Calculated properties

formula & case & functional & remark & peak cross-section of the O K-edge absorption (1st of 3 peaks) [Mb] & peak cross-section of the O K-edge absorption (2nd of 3 peaks) [Mb] & peak cross-section of the O K-edge absorption (3rd of 3 peaks) [Mb] \\
\hline
low-density amorphous InGaZnO4 (5.53 g/cm³) & O atom (neighbours Ga at 1.83 Å (which has 4 O), In at 2.09 Å (5 O), In at 2.19 Å (5 O)), defect-free, melt-quenched sample 5, broadened by 1 eV, energy scale aligned to the experimental peak of ZnO & LAK with a full core hole on r²SCAN geometries & not checked against measurements; a learned potential made the glass & 0.83 & 0.98 & 0.34 \\